DFT results

Crystal & Space group & Theory & Remark & ΔHf [eV atom⁻¹] & observed \\
\hline
FeLi4N2 & No. 71 & optB86b-vdW & doubtful: it includes the strain energy of another functional's geometry & -0.35 & - \\
TiK2Br6 & No. 87 & LAK & - & -1.83 & TiK2Br6 (phase not stated): formation enthalpy = -1493 kJ/mol, or -1.719 eV/atom \\
Nb2RuAg3 & P63/mmc & DFT (LDA) & doubtful: it includes the strain energy of another functional's geometry & 0.47 & - \\
Ga6N3P2As & Pmm2 & PBEsol+D3(BJ) & doubtful: it includes the strain energy of another functional's geometry & -0.24 & - \\
HfZrV4Mo2C6 & Pm & DFT (r2SCAN) & - & -0.50 & - \\
Zr6RuSe & P-1 & DFT-PBEsol & - & -0.32 & - \\
ScSi2 & No. 139 & r2SCAN-L & - & -0.18 & - \\
PbBa3O5 & No. 215 & MS2 & - & -2.06 & - \\
In2Cu2NiAuHf2 & No. 115 & hybrid DFT (HSE06) & - & -0.36 & - \\
InSbS2 & No. 10 & DFT (r2SCAN) & doubtful: it includes the strain energy of another functional's geometry & -0.46 & - \\
Co4Hf6Si3Ge3 & No. 38 & DFT (r2SCAN) & - & -0.72 & - \\
FeMnSi2 & No. 123 & DFT-PBEsol & - & -0.57 & - \\
MgCdS2 & No. 122 & PET-MAD-S 1.6 (machine-learned potential) & - & -1.25 & - \\
TiV2SnS8 & P2/m & PET-OMat-S (machine-learned potential) & doubtful: it includes the strain energy of another functional's geometry & -0.76 & - \\
La2OsRhSi4 & Amm2 & MS0 & doubtful: it includes the strain energy of another functional's geometry & -0.72 & - \\
TaNi6Sb & P4/mmm & DFT (r2SCAN) & - & -0.20 & - \\
Hf4Sr3BaO12 & No. 38 & MACE-MPA-0 (machine-learned potential) & - & -3.54 & - \\
Al2W3Nb2Ta & No. 5 & DFT (LDA) & doubtful: it includes the strain energy of another functional's geometry & -0.11 & - \\
RhCoZrMg & No. 111 & r2SCAN+rVV10 & - & -0.40 & - \\
Cs2CdSnTeSe3 & Cmm2 & DFT (r2SCAN) & - & -0.96 & - \\
Ti4CrNbSi2C8 & No. 6 & DFT-PBEsol & - & 0.02 & - \\
CoPt7 & No. 139 & SevenNet-l3i5 (machine-learned potential) & not the ground state & -0.04 & - \\
LiGe2P3 & No. 8 & hybrid DFT (HSE06) & doubtful: it includes the strain energy of another functional's geometry & -0.13 & - \\
Mg3HgZnTe5 & R3m & hybrid DFT (HSE06) & - & -0.78 & - \\